Calculated properties

GGA-PBEsol run on Ge5S2Se2Te [Cm] finished: shear modulus (VRH average) = 25.88 GPa, VRH-averaged elastic modulus E = 65.27 GPa, Poisson's ratio (Voigt–Reuss–Hill average) = 0.261, isotropic aggregate V_P = 3.844 km/s, transverse acoustic velocity v_T in polycrystalline form = 2.187 km/s, elastic-constant Debye temperature T_D = 258.8 K
HSE run on Sc₂W₂C₃ [C2/m], (001) face, d_slab = 15.5 Å finished: calculated band gap = 0.0 eV
SOGGA run on rock-salt CdO finished: electronic density of states near the Fermi level (within about 0.2 eV) = 0.248 states/eV per atom, ⟨v_F⟩ = 2.303 10⁵ m/s
GGA-PBEsol run on MgCuP [P63/mmc] finished: electronic density of states near the Fermi level (within about 0.4 eV) = 0.124 states/eV per atom
HSE run on GaAl₃P₂Sb₂ [Cm] finished: transverse acoustic velocity v_T in polycrystalline form = 3.259 km/s, elastic-constant Debye temperature T_D = 370.6 K
r²SCAN run on YCu₄AlGa [I-4m2] finished: reflectance at 589 nm = 52.99 %, refractive index at 193 nm = 1.067, k at 193 nm = 1.993
GGA-PBEsol run on Ag₂AuIn [Fm-3m] (remark: doubtful: two programs disagree under PBEsol) finished: reflectance at 589 nm = 72.06 %, k at 589 nm = 3.869, refractive index at 193 nm = 1.179, k at 193 nm = 1.349
r²SCAN run on BaLaTe₂ [R3m], neutral barium interstitial, simulation box of 28 atoms finished: max. displacement of host atoms = 0.394 Å
HSEsol run on ordered In₀.₈Ga₀.₂As [I-4], (100) face, d_slab = 19.0 Å finished: electron affinity = 3.8 eV
vdW-DF-cx run on Fe₄Pt₃Pd₂ [C2/m], (100) face, d_slab = 8.0 Å finished: E_vac − E_F = 4.8 eV
HISS+SOC run on La₃Ga₂Ge₄, (001) thin film, about 8 Å thick, orientation given in the ordered crystal's axes, with indium in place of the outermost gallium finished: calculated band gap = 0.0 eV
GGA-PBEsol run on Hf2Ti4In3 [C2/m] (remark: without LO-TO splitting) finished: top zone-centre optical mode = 253 1/cm
GGA-PBEsol run on SrHSBr [P6₃mc], (11-20) face, d_slab = 7.0 Å finished: surface energy γ = 0.3 J/m2
r²SCAN run on LuPd₃Au [Cm] finished: ΔE_f = -0.7 eV/atom
GGA-PBEsol run on CuGe₃As₄ [Pmn2₁], (110) face, d_slab = 10.4 Å finished: surface energy γ = 0.5 J/m2
HSE12s+SOC run on WMoGe2Si2 [P4/mmm], (110) surface, 6.9 Å film finished: calculated band gap = 0.0 eV